DFT results

Q: What does HSE06 give for tetragonal AgPt in P4/mmm (superlattice with 3/3 periodicity)?
A: The electronic density of states near the Fermi level (within about 0.4 eV) is 0.618 states/eV per atom.